Within r²SCAN-D4//PBE0-D3(BJ), the gas-phase reaction MgCp2(NHMe2) → MgCp2 + HNMe2 (remark: not checked against measurements) is found to have a BDE_298 of 51.4 kJ/mol.

Within B2GP-PLYP-D3(BJ)//ωB97X-D3(BJ), gaseous GaH3(OH2) (name: aquatrihydridogallium) (remark: not checked against measurements) is found to have a VIE of 10.30 eV, an adiabatic ionization energy (AIE) of 9.13 eV, an adiabatic electron affinity (anion is a weakly bound complex of fragments) of 0.14 eV and a vertical detachment energy of the anion (weakly bound fragments) of 1.33 eV.

sulfur at the coincidence-lattice interface between the (001) faces of Mo and TiN (one solute atom per 0.79 nm², with TiN strained -0.7% and -0.7% to fit a 8:9 surface-cell match at 45° rotation) was studied in r2SCAN (remark: not checked against measurements; an idealized interface, with no sites tried inside the TiN), where its ΔE_seg (free surface) for a solute moving from a bulk Mo substitutional site onto the TiN fracture surface, negative if bound equals -2.53 eV.

the aqueous oxidation of the Si-H bond of Si(SiH3)2F-H (a cluster model of silicon) by H2O2 with HF (3 further explicit waters, etchant at 1 mol/L, its parts already together, an alternative to the lowest path found, multistep oxidation) was studied in DLPNO-CCSD(T)/CBS//B3LYP-D4 plus ωB97M-V/SMD solvation (remark: this method missed its lab check), where its activation free energy at 25 °C (largest rise from the reactants or any earlier minimum) equals 108.6 kJ/mol.

Within r²SCAN+rVV10, lanthanum and germanium co-doped monoclinic ZrO2 (P21/c) on 12.5% and 6.25% of cation sites respectively, with 3.12% of O sites vacant for charge compensation (zero external stress, random alloy modelled by one Zr26La4Ge2O62 SQS) is found to have a one third of the trace of the static dielectric tensor at fixed strain of 20.3, a minimum principal value of the static relative permittivity tensor at fixed strain of 17.5, a middle eigenvalue of the static dielectric tensor at fixed strain of 21.4 and a largest principal static dielectric constant at fixed strain of 22.2.

Within PBE0-D3(BJ)//ωB97X-D3(BJ), the gas-phase dissociation SiHMe(OEt)2 → SiMe(OEt)2 + H (remark: not checked against measurements) is found to have a BDE at 0 K of 3.84 eV.

the reaction 1/2 [RhCl(CO)2]2(g) + 1/10 Si2H6(g) → Rh(s) + 1/5 SiCl2(g) + 2 CO(g) + 3/5 HCl(g) was studied in rev-vdW-DF2 (remark: this method missed its lab check, putting depositions too far uphill), where its ΔEel for the reaction equals 1.54 eV, its Gibbs reaction energy at 200 °C, all gases at 1 bar each equals -0.05 eV, its Gibbs reaction energy at 300 °C, all gases at 1 bar each equals -0.36 eV and its Gibbs reaction energy at 400 °C, all gases at 1 bar each equals -0.66 eV.

Within scalar-relativistic MP2, a pair of neutral Cl and V atoms in vacuum (lowest state found, E(AB) − E(A) − E(B)) (remark: not checked against measurements) is found to have an E_int at R = 0.6 Å of 493.4 eV, an E_int at R = 0.7 Å of 303.3 eV, an E_int at R = 0.8 Å of 181.3 eV, an E_int at R = 0.9 Å of 107.9 eV, an E_int at R = 1 Å of 67.58 eV and an E_int at R = 1.1 Å of 44.88 eV.

Within B3LYP-D4/C-PCM with no outer waters, [ScCl(H2O)7]²⁺(aq) (CN = 8, square antiprismatic, total spin 0) is found to have a Sc–Cl bond length of 2.548 angstrom, a shortest Sc–Ow bond distance of 2.230 angstrom and a longest Sc–OH2 bond length of 2.291 angstrom.

Within HISS, N on Ga's site in wurtzite GaN (space group P63mc) (net spin 0 μB at charge +2 and 1 μB at charge +1, in a metastable form at charge +1) is found to have a configuration-coordinate difference ΔQ between the q = +2 and q = +1 equilibrium geometries of 3.62 amu^½ Å and a maximum atomic displacement between charge states +2 and +1 of 0.34 angstrom.

gaseous Rh(N(CH3)2)(CO)2 was studied in ωB97X-D3(BJ), where its μ_tot equals 1.55 D.

the second transition state in the aqueous cleavage of the B-N bond of B(OH)2-NHBH2 (a cluster model of boron nitride) by OH⁻ (3 further explicit waters, etchant at 1 mol/L, associative path; at this point: B-N breaks and H transfer) was studied in ωB97M-V/SMD//B3LYP-D4, where its Wiberg bond index of the B–N bond to the leaving group equals 0.51, its charge of the central B in Knizia's intrinsic atomic orbital scheme equals 0.87 e and its intrinsic atomic orbital (IAO) charge of the departing nitrogen equals -0.82 e.

the reaction CH2CCH* → CHCCH* + H* on Si-terminated PtSi(011) (axes b < a < c) was studied in optB88-vdW//rev-vdW-DF2 (remark: not checked against measurements), where its ΔE_rxn (species adsorbed separately) equals -0.44 eV.

An O atom (of a hydroxyl; neighbours Zn at 2.05 Å (which has 4 O), In at 2.23 Å (6 O), In at 2.25 Å (6 O); H at 0.979 Å; 0.98 Å from the defect) at interstitial H (charge -1; as a hydroxyl; nearest metals In at 2.6 Å, Zn at 2.6 Å, In at 2.6 Å, In at 2.6 Å and Zn at 2.7 Å) in amorphous indium gallium zinc oxide with an atomic ratio of In:Ga:Zn = 2:1:1 was studied in r²SCAN ΔSCF (remark: a learned potential made the glass; it may ionize in a larger cell; metals trap two of the electrons, and in HSE06 such forms are almost never as stable as charge +1; without the cell's charged background, about 0.2 eV higher per unit of positive charge), where its O 1s XPS binding energy shift vs. the mean over O atoms in the defect-free film equals 1.56 eV.

A Hf atom (bonded to 1 H at 1.95 Å, 5 O at 2.01 to 2.50 Å and 1 N at 2.52 Å; bonded to the added H; 2.6 Å into the monoclinic HfO2(010) from the electrode's outer plane) at H on O's site (1.8 Å into the monoclinic HfO2(010) from the electrode's outer plane) in a stack of TiN(001)/monoclinic HfO2(010)/TiN(001) capacitor was studied in LAK ΔSCF on r²SCAN geometries (remark: atoms' shifts narrowly missed their lab check; one small model of the interface; the stack has a lower, rebuilt form; a final state screened by an electron from the metal, up to 1 eV under the poorly screened one; the oxide's binding energies are probably too high), where its Hf 4f binding energy relative to gas-phase HfF4 (solid referenced to the Fermi level, gas to the vacuum level) equals -7.97 eV.

Within r²SCAN with half a core hole, an O atom (neighbours Zn at 1.87 Å (which has 4 O), Zn at 2.01 Å (5 O), In at 2.18 Å (6 O), In at 2.18 Å (6 O)) in non-crystalline In-Zn oxide of metal composition In:Zn = 1:1 (sample 3, generated by quenching, no defect introduced, smeared by 1 eV, energy axis anchored to the peak position measured for ZnO) (remark: such values missed their lab check; a learned potential made the glass) is found to have a photon energy at which the O K-edge absorption cross section first reaches 0.25 Mb of 531.95 eV, an O K-edge XAS centroid (528–548 eV) of 538.63 eV, an O K-edge NEXAFS peak position (1st of 2) of 534.2 eV and an energy of the 2nd of 2 maxima in the oxygen K-edge X-ray absorption spectrum of 538.5 eV.

an O vacancy near the a-HfO2/monolayer-WS2 interface (4-coordinated site (all Hf) in amorphous HfO2, 5.2 Å away from interface 1) was studied in TASK (remark: one site in one model; includes a wider rearrangement of the stack; not converged with the cell's size; a lower structure may be missing; the same calculation in HSE06 missed its lab check), where its effective correlation energy U (negative for negative-U behavior), charge state +1 equals -2.13 eV.

Within r2SCAN, an In atom (bonded to 5 O; 2.98 Å from the defect) at an O vacancy holding one H (charge +1; as H on metal; the missing O was bonded to 1 Ga and 2 Zn; nearest metals Ga at 1.9 Å, Zn at 2.0 Å, Zn at 2.3 Å, In at 3.0 Å and Ga at 3.4 Å) in amorphous In-Ga-Zn oxide (In:Ga:Zn = 5:1:3) (remark: not checked against measurements; a learned potential made the glass; without the cell's charged background, about 0.2 eV higher per unit of positive charge; with the core hole its sign may differ) is found to have an initial-state contribution to the In 1s binding energy shift from the average over In atoms in the defect-free film of 0.53 eV and an In 1s binding energy shift in the initial-state approximation, relative to the same atom without the defect of -0.02 eV.

Within r2SCAN, SnO2 (P42/mnm) at a substitutional Mo doping level of 5.7×10²⁰/cm³ (2.08% of Sn positions) (periodically repeated neutral dopants, lattice constants fixed at the undoped r2SCAN values, no SOC) (remark: the same calculation in HSE06 missed its lab check; dopant states pin the Fermi level, so the carrier count is an estimate) is found to have an εF − εv of 2.183 eV and an upward shift of the absorption onset energy of 0.437 eV.

Within transition-state theory on rev-vdW-DF2//r²SCAN+rVV10, the reaction HfCl4 → HfCl3* + Cl* on pristine W(110) (supercell area 1.13 nm², p_gas = 10 Pa) (remark: this method missed its lab check on sticking probabilities; other bonds change too; the product can fall back, so it assumes a further step that takes 1 s) is found to have a log10 of the net rate per site in s⁻¹ at 150 °C, ignoring competing reactions of -1.3, a log10 of the net rate per site in s⁻¹ at 250 °C, ignoring competing reactions of -1.1, a log10 of the net rate per site in s⁻¹ at 350 °C, ignoring competing reactions of -1.0 and a log10 of the net rate per site in s⁻¹ at 450 °C, ignoring competing reactions of -0.9.

Within PBEsol on r²SCAN geometries, 1/2[1-10](111) slip in AlAs (space group F-43m, No. 216) (shuffle set, εxx = εyy = +2% with x and y in the slip plane) (remark: not checked against measurements) is found to have a γ_usf, relaxed parallel as well as perpendicular to the slip plane of 976 mJ/m².

Au2Bi (space group Fd-3m) (r2SCAN structure) was studied in LAK + Boltzmann transport with a constant relaxation time (remark: the same calculation in r2SCAN missed its lab check on Hall coefficients for a constant mean free path), where its ordinary Hall coefficient for ωcτ ≪ 1 at 295 K (RH < 0 for electrons) equals 0.647 ×10⁻¹⁰ m³/C.

Within r²SCAN-D4//ωB97X-D3(BJ), the exchange reaction ScCl3(g) + BH3(g) → ScHCl2(g) + BH2Cl(g) (remark: not checked against measurements) is found to have an enthalpy change of the reaction at 298 K of 126.0 kJ/mol.

polar orthorhombic (Pca21) ZrO2 with Nb on 6.25% of the cation sites and N on 3.12% of the anion sites (stress-free, one quasi-random Zr30Nb2O62N2 cell) was studied in r2SCAN (remark: not checked against measurements), where its BH equals 199 GPa and its GH equals 105 GPa.

Within LAK on r²SCAN geometries, an O atom (bonded to 3 Ga; 1.95 Å from the defect) at an O vacancy (charge +2; the missing O was bonded to 3 Ga; nearest metals Ga at 2.2 Å, Ga at 2.4 Å, Ga at 2.7 Å, Ga at 3.4 Å and Ga at 3.5 Å) in amorphous Ga2O3 (remark: such values missed their lab check; a learned potential made the glass) is found to have a C_Q (e²qQ/h) of ¹⁷O of 4.66 MHz.

Within LAK on r²SCAN geometries, an O atom (bonded to 1 In and 2 Ga; 2.76 Å from the defect) at an O vacancy holding one H (charge +1; as H on metal; the missing O was bonded to 1 In, 1 Ga and 2 Zn; nearest metals Ga at 1.9 Å, Zn at 2.3 Å, Zn at 2.4 Å, In at 2.5 Å and Zn at 3.2 Å) in amorphous InGaZnO4 (remark: such values missed their lab check; a learned potential made the glass) is found to have a C_Q (e²qQ/h) of ¹⁷O of 5.75 MHz.

Within r²SCAN+rVV10, a neutral Sn atom on Si's site in H-terminated Si(001)-(2×1) under −1.5% biaxial strain (simulation box cross-sectional area: 2.29 nm2) (remark: this method missed its lab check) is found to have a segregation energy from the ninth atomic layer to the sixth atomic layer (negative if favourable) of -0.01 eV.

SiIOC(CH3)(CHC(CH3)(O))(a) fragmentation to acac(a) + SiI(a) on (011)-oriented IrSi with a terminating layer of Si (axes chosen so that b < a < c) (acac: acetylacetonate) was studied in rev-vdW-DF2 (remark: this method missed its lab check; a much lower path may exist), where its activation barrier relative to the adsorbed reactant equals 1.28 eV.

Within r2SCAN, (111) cleavage through a layer of substitutional Cr on Al sites in Al (space group Fm-3m, No. 225) (Cr coverage 3.63 atoms nm⁻² or 1 per 4 primitive 1×1 cells, no net cell charge, cleavage through a 2.30 Å interlayer gap) (remark: this method missed its lab check) is found to have a change in relaxed work of separation per Cr atom (bulk-to-surface segregation energy, negative if embrittling) of 0.16 eV and a relative change in relaxed cleavage energy compared with the pristine crystal of 5.0 %.

(cyclopentadienyl)tris(dimethylamido)hafnium adsorbed on a full inhibitor layer of HCOOH (bound by HCOOH → CHO2* + ½ H2; 6.7 per nm²), less one molecule per cell, on pristine Cu(111) (1.48 nm² of surface per supercell) was studied in transition-state theory on optB88-vdW//r²SCAN+rVV10 (remark: not checked against measurements; the inhibitors move aside, over an unknown barrier; with estimated vibrations), where its Arrhenius Ea for molecular desorption at 250 °C equals 1.21 eV, its decadic logarithm of the molecular desorption rate constant in s⁻¹ at 150 °C equals 5.1, its decadic logarithm of the molecular desorption rate constant in s⁻¹ at 250 °C equals 7.9 and its decadic logarithm of the molecular desorption rate constant in s⁻¹ at 350 °C equals 9.7.

Ge_{In} in wurtzite InN (space group P63mc, No. 186) was studied in r2SCAN, where its Ge–N nearest-neighbour bond length for charge +1 equals 1.92 angstrom and its distance of the Ge atom from the lattice site, charge +1 equals 0.01 angstrom.

Within HSE06, Be_{Si} in alpha-quartz SiO2 (space group P3221, No. 154) (charge -1, spin 1/2, about C1 symmetry, nucleus: Si with 4 O at 1.61 to 1.62 Å, 1.61 Å from the atom with the most spin) (remark: the isotropic part lacks core polarization) is found to have an isotropic ²⁹Si hyperfine parameter A_iso of 20.8 MHz and an A_dip(²⁹Si) (A∥ = A_iso + 2A_dip) of 0.93 MHz.